ωB97M-V//ωB97X-D3(BJ) gives the gas-phase dissociation Si(OH)(OEt)3 → Si(OH)(OEt)2 + OEt (remark: not checked against measurements; a structure keeps a stray imaginary mode) an energy required to break the bond at T = 0 K of 5.35 eV.
B2GP-PLYP-D3(BJ)//ωB97X-D3(BJ) predicts that the gas-phase dissociation Ir(C4H6) → Ir + 1,3-C4H6 (ligand: butadiene) (remark: not checked against measurements; includes a large, rough spin-orbit shift) has an energy required to break the bond at T = 0 K of 2.37 eV.
ωB97M-V//ωB97X-D3(BJ) gives the gas-phase dissociation SiCl3(dmae) → SiCl2(dmae) + Cl (dmae: 2-dimethylaminoethoxo) (remark: not checked against measurements) an energy required to break the bond at T = 0 K of 4.61 eV.
CCSD(T)//ωB97X-D3(BJ) predicts that the unimolecular decomposition of GeCl3(NH2)(g) to GeCl2(NH2)(g) and Cl(g) (remark: not checked against measurements) has an energy required to break the bond at T = 0 K of 3.91 eV.
CCSD(T)//ωB97X-D3(BJ) predicts that the gas-phase dissociation AsO2Cl → AsOCl + O (remark: not checked against measurements) has an energy required to break the bond at T = 0 K of 2.89 eV.
ωB97M-V//ωB97X-D3(BJ) gives the gas-phase dissociation Htriaz → triaz + H (parent molecule: 1,3-diisopropyltriazene, triaz: the neutral radical of the 1,3-diisopropyltriazenido ligand) (remark: not checked against measurements) an energy required to break the bond at T = 0 K of 3.92 eV.
PBE0-D3(BJ)//ωB97X-D3(BJ) predicts that the gas-phase dissociation AlMe2(acac) → AlMe2 + acac (acac: acetylacetonato) (remark: not checked against measurements) has an energy required to break the bond at T = 0 K of 5.74 eV.
r2SCAN-D4//ωB97X-D3(BJ) gives the dissociation of gaseous Al(NCO)2 into Al(NCO) and NCO (remark: not checked against measurements) an energy required to break the bond at T = 0 K of 3.46 eV.
B2GP-PLYP-D3(BJ)//ωB97X-D3(BJ) predicts that the gas-phase dissociation SiMe(NMe2)3 → SiMe(NMe2)2 + NMe2 (remark: not checked against measurements) has an energy required to break the bond at T = 0 K of 4.17 eV.
PBE0-D3(BJ)//ωB97X-D3(BJ) predicts that the gas-phase dissociation TaO(OMe) → Ta(OMe) + O (remark: not checked against measurements) has an energy required to break the bond at T = 0 K of 8.07 eV.
r2SCAN-D4//ωB97X-D3(BJ) gives the gas-phase dissociation BMe2(OH) → BMe2 + OH (remark: not checked against measurements) an energy required to break the bond at T = 0 K of 6.11 eV.
B2GP-PLYP-D3(BJ)//ωB97X-D3(BJ) predicts that the gas-phase dissociation InMe2(NEtMe) → InMe(NEtMe) + CH3 (remark: not checked against measurements) has an energy required to break the bond at T = 0 K of 2.64 eV.
ωB97M-V//ωB97X-D3(BJ) gives the gas-phase dissociation OsO2F → OsOF + O (remark: not checked against measurements) an energy required to break the bond at T = 0 K of 5.78 eV.
r2SCAN-D4//ωB97X-D3(BJ) gives the dissociation of gaseous RuF(CO) into RuF and CO (remark: not checked against measurements) an energy required to break the bond at T = 0 K of 2.46 eV.
B2GP-PLYP-D3(BJ)//ωB97X-D3(BJ) predicts that the dissociation of gaseous CF3CF2CH3 into C2F5 and CH3 (parent molecule: 1,1,1,2,2-pentafluoropropane) (remark: not checked against measurements) has an energy required to break the bond at T = 0 K of 4.14 eV.
PBE0-D3(BJ)//ωB97X-D3(BJ) predicts that the unimolecular decomposition of ZrH2F(g) to ZrH2(g) and F(g) (remark: not checked against measurements) has an energy required to break the bond at T = 0 K of 6.74 eV.